Crystal, Space group, Functional, Energy of formation [eV per atom]
BaSrScHfO6, F-43m, DFT (r2SCAN), -3.33